Task: estimate the MACE-MPA-0 (machine-learned potential) result for monoclinic Y2Nb2C3 (yttrium niobium carbide) (No. 12).
Answer: heat of formation -0.51 eV per atom

Q: What does r2SCAN give for MgTi2Rh3 (P4/mmm)?
A: The a-axis lattice constant is 3.113 Å and the c is 9.195 Å.